DFT results

Hf4GaC2Te (P-6m2); DFT (r2SCAN); wavelength (dip in reflectance) 400 nm; reflectance (dip in reflectance) 35 %